Ba2AuIn5 intermetallic (space group Cmcm)
functional: DFT-r2SCAN
number of electrons in occupied 5p states per In atom: 2.3
EF-referenced center of mass of the occupied In 5p partial DOS: -2.68 eV

K2BaInAs2 (space group Pmc21)
functional: r2SCAN+rVV10
number of electrons in occupied 5p states per In atom: 2.0
number of electrons in occupied 4s states per As atom: 1.7
EF-referenced center of mass of the occupied As 4s partial DOS: -10.30 eV
number of electrons in occupied 4p states per As atom: 4.4
EF-referenced center of mass of the occupied As 4p partial DOS: -2.07 eV

Ti3VRu4 (space group Pmmm)
functional: DFT-r2SCAN
number of electrons in occupied 3d states per Ti atom: 2.8
EF-referenced center of mass of the occupied Ti 3d partial DOS: -2.89 eV
number of electrons in occupied 3d states per V atom: 3.7
EF-referenced center of mass of the occupied V 3d partial DOS: -2.60 eV
number of electrons in occupied 4d states per Ru atom: 7.4
EF-referenced center of mass of the occupied Ru 4d partial DOS: -3.22 eV

NbTeSe (space group P3m1)
functional: r2SCAN+rVV10
number of electrons in occupied 4d states per Nb atom: 4.2
EF-referenced center of mass of the occupied Nb 4d partial DOS: -2.96 eV
number of electrons in occupied 5s states per Te atom: 1.8
EF-referenced center of mass of the occupied Te 5s partial DOS: -11.57 eV
number of electrons in occupied 5p states per Te atom: 4.1
EF-referenced center of mass of the occupied Te 5p partial DOS: -3.25 eV

Y6Sn2SbTe3 (space group C2/m)
functional: r2SCAN+rVV10
number of electrons in occupied 5p states per Te atom: 4.6
EF-referenced center of mass of the occupied Te 5p partial DOS: -4.08 eV

AuICl2 (space group Pnma)
functional: r2SCAN+rVV10
number of electrons in occupied 5d states per Au atom: 9.2
mean energy of the filled gold 5d states measured from the valence band edge: -3.90 eV
number of electrons in occupied 5p states per I atom: 4.9
mean energy of the filled iodine 5p states measured from the valence band edge: -2.03 eV
number of electrons in occupied 3p states per Cl atom: 5.4
mean energy of the filled chlorine 3p states measured from the valence band edge: -1.91 eV

Ag2Bi2PdO6 (space group C2/m)
functional: DFT-r2SCAN
number of electrons in occupied 4d states per Pd atom: 7.9
mean energy of the filled palladium 4d states measured from the valence band edge: -4.21 eV
number of electrons in occupied 2p states per O atom: 5.0
mean energy of the filled oxygen 2p states measured from the valence band edge: -3.53 eV

MgPtTe2 (space group Immm)
functional: r2SCAN+rVV10
number of electrons in occupied 5d states per Pt atom: 9.1
EF-referenced center of mass of the occupied Pt 5d partial DOS: -3.53 eV
number of electrons in occupied 5s states per Te atom: 1.9
EF-referenced center of mass of the occupied Te 5s partial DOS: -11.37 eV
number of electrons in occupied 5p states per Te atom: 4.5
EF-referenced center of mass of the occupied Te 5p partial DOS: -2.95 eV

PuGa2 intermetallic (space group P6/mmm)
functional: DFT-r2SCAN
number of electrons in occupied 6d states per Pu atom: 2.5
EF-referenced center of mass of the occupied Pu 6d partial DOS: -3.21 eV
number of electrons in occupied 5f states per Pu atom: 5.5
EF-referenced center of mass of the occupied Pu 5f partial DOS: -0.94 eV
number of electrons in occupied 4s states per Ga atom: 0.9
EF-referenced center of mass of the occupied Ga 4s partial DOS: -6.74 eV

Hf3Zr3MnTe2 (hafnium zirconium manganese telluride) (space group P-62m)
functional: DFT-r2SCAN
number of electrons in occupied 5s states per Te atom: 1.6
EF-referenced center of mass of the occupied Te 5s partial DOS: -13.42 eV
number of electrons in occupied 5p states per Te atom: 4.2
EF-referenced center of mass of the occupied Te 5p partial DOS: -5.36 eV

Fr2AgBiCl6 (space group Fm-3m)
functional: r2SCAN+rVV10
number of electrons in occupied 4d states per Ag atom: 9.9
mean energy of the filled silver 4d states measured from the valence band edge: -2.40 eV
number of electrons in occupied 6s states per Bi atom: 2.0
mean energy of the filled bismuth 6s states measured from the valence band edge: -9.93 eV
number of electrons in occupied 6p states per Bi atom: 1.9
number of electrons in occupied 3p states per Cl atom: 5.6

Rb2TlAsF6 (space group R3)
functional: DFT-r2SCAN
number of electrons in occupied 4p states per Rb atom: 6.0
mean energy of the filled rubidium 4p states measured from the valence band edge: -9.27 eV
number of electrons in occupied 6s states per Tl atom: 1.8
mean energy of the filled thallium 6s states measured from the valence band edge: -2.54 eV
number of electrons in occupied 6p states per Tl atom: 0.5
mean energy of the filled thallium 6p states measured from the valence band edge: -2.93 eV

CaSc3Pt4 intermetallic (space group P4/mmm)
functional: DFT-r2SCAN
number of electrons in occupied 3d states per Sc atom: 1.8
EF-referenced center of mass of the occupied Sc 3d partial DOS: -2.96 eV
number of electrons in occupied 5d states per Pt atom: 9.1
EF-referenced center of mass of the occupied Pt 5d partial DOS: -3.58 eV

VNi9Sb2 (space group P4/mmm)
functional: DFT-r2SCAN
number of electrons in occupied 5p states per Sb atom: 3.6
EF-referenced center of mass of the occupied Sb 5p partial DOS: -5.43 eV

Ca2MgRh4Ga3 intermetallic (space group P-4m2)
functional: DFT-r2SCAN
number of electrons in occupied 4d states per Rh atom: 8.6
EF-referenced center of mass of the occupied Rh 4d partial DOS: -2.10 eV
number of electrons in occupied 4s states per Ga atom: 1.3
EF-referenced center of mass of the occupied Ga 4s partial DOS: -6.69 eV
number of electrons in occupied 4p states per Ga atom: 2.3
EF-referenced center of mass of the occupied Ga 4p partial DOS: -2.81 eV

LiCaSn intermetallic (space group P-6m2)
functional: DFT-r2SCAN
number of electrons in occupied 5s states per Sn atom: 1.6
EF-referenced center of mass of the occupied Sn 5s partial DOS: -6.61 eV
number of electrons in occupied 5p states per Sn atom: 4.0
EF-referenced center of mass of the occupied Sn 5p partial DOS: -1.15 eV